Computed values

Formula, Case, Functional, Remark, "Si 2p3/2 binding energy (referenced to the vacuum level of the adsorbate-free surface, calibrated to one measured line) [eV]"
"aminated m-HfO2(001) surface with bridging NH2 and bridging OH coverages of 3.8 and 3.8 nm⁻², respectively", "Si atom (bonded to 4 F, and to O of the surface) of intact adsorbed SiF4, 0.95 nm⁻² coverage", PBEsol ΔSCF on r²SCAN+rVV10 geometries, "its lab check passed, but had no case like this; the surface is metastable, as it has a lower form", 107.77